DFT results

DFT-LDA run on Li2AgPSe2S2 [Fmm2] (remark: doubtful: it includes the strain energy of another functional's geometry) finished: mixing enthalpy with respect to I-42m Li2AgPS4 and I-42m Li2AgPSe4 = 5.449 meV per atom